Calculated properties

| Crystal | Symmetry | Case | Method | Remark | Result |
|---|---|---|---|---|---|
| 4H-silicon carbide | P63mc, No. 186 | (Ga_{Si} + O_{C}) complex, 4H polytype, charge 0, spin 1/2, on the hexagonal site of Si and the quasi-cubic site of C, about C1 symmetry, nucleus: Ga with 3 C at 1.96 Å and 1 O at 2.15 Å, part of the defect, 3.37 Å from the atom with the most spin | HSE06 | the isotropic part lacks core polarization | ⁶⁹Ga isotropic hyperfine coupling 25.7 MHz; ⁶⁹Ga anisotropic hyperfine parameter b (A∥ = a + 2b) 9.30 MHz |
| Mg3CdTe4 | P-43m | Rh on Mg's site, an ordered alloy | DD-RSH-CAM | - | max. stable charge state q 1 e; lowest thermodynamically stable charge state -1 e |